Computed values

Calculations on an In atom (bonded to 5 O at 2.14 to 2.21 Å) in amorphous In-Ga-Zn-O (In:Ga:Zn = 10:1:1) (pristine structure from quench run 4) with HSE06 on r2SCAN geometries (remark: such values missed their lab check, which had only other elements; a learned potential made the glass) yield a QCC C_Q for In-115 of 191 MHz.
With LAK on r2SCAN geometries, we obtain for an In atom (bonded to 6 O at 2.09 to 2.34 Å) in InGaZnO$_{4}$ in the amorphous state (pristine structure from quench run 6) (remark: such values missed their lab check, which had only other elements; a learned potential made the glass) a QCC C_Q for In-115 of -180 MHz.
With DFT (r2SCAN), we obtain for an In atom (bonded to 6 O at 2.01 to 2.48 Å) in In$_{2}$O$_{3}$ in the amorphous state (pristine structure from quench run 1) (remark: such values missed their lab check, which had only other elements; a learned potential made the glass) a QCC C_Q for In-115 of -259 MHz and a quadrupolar asymmetry of 0.66.
Calculations on an In atom (bonded to 4 O at 2.00 to 2.14 Å) in non-crystalline In-Ga oxide of metal composition In:Ga = 1:1 (pristine structure from quench run 4) with DFT (r2SCAN) (remark: such values missed their lab check, which had only other elements; a learned potential made the glass; the sign means little, as η is near 1) yield a QCC C_Q for In-115 of 321 MHz and a quadrupolar asymmetry of 0.98.